Simulation summary

Calculations on LaTe2 in Pma2 with PBEsol+SOC yield a median phonon energy weighted by contribution to the resistivity at 77 K of 6.5 meV. Calculations on TmNiGa in Pnma with r²SCAN yield a median phonon energy weighted by contribution to the resistivity at 77 K of 9.4 meV. With r²SCAN, we obtain for CrP2 in C2/m a median phonon energy weighted by contribution to the resistivity at 77 K of 26 meV. Calculations on TiRh3 in Pm-3m with r²SCAN yield a median phonon energy weighted by contribution to the resistivity at 77 K of 20 meV. Calculations on Ti6ON2 in P-31m with r²SCAN yield a median phonon energy weighted by contribution to the resistivity at 77 K of 26 meV. Calculations on hP12-WB2 with r²SCAN yield a median phonon energy weighted by contribution to the resistivity at 77 K of 19 meV. With r²SCAN, we obtain for La3InGa2 in P4/mmm a median phonon energy weighted by contribution to the resistivity at 77 K of 5.6 meV. Calculations on CaMgAu5 in I-4m2 with PBEsol+SOC yield a median phonon energy weighted by contribution to the resistivity at 77 K of 7.7 meV. With PBEsol+SOC, we obtain for Sr2Pt2Cu in Immm a median phonon energy weighted by contribution to the resistivity at 77 K of 9.7 meV. Calculations on YSc6S8 in Fm-3m with r²SCAN yield a median phonon energy weighted by contribution to the resistivity at 77 K of 17 meV. With r²SCAN, we obtain for SrAg2Si2 in I4/mmm a median phonon energy weighted by contribution to the resistivity at 77 K of 11 meV. Calculations on Ti2Ir3In2 in R-3m with r²SCAN yield a median phonon energy weighted by contribution to the resistivity at 77 K of 12 meV. With r²SCAN, we obtain for Nb2SnC MAX phase in P6_3/mmc a median phonon energy weighted by contribution to the resistivity at 77 K of 16 meV. Calculations on NiSi2P3 in Imm2 with r²SCAN yield a median phonon energy weighted by contribution to the resistivity at 77 K of 11 meV. Calculations on Y2Mg2Ru in I4/mmm with r²SCAN yield a median phonon energy weighted by contribution to the resistivity at 77 K of 15 meV. Calculations on Er4Rh7Sb6 in Im-3m with r²SCAN yield a median phonon energy weighted by contribution to the resistivity at 77 K of 12 meV.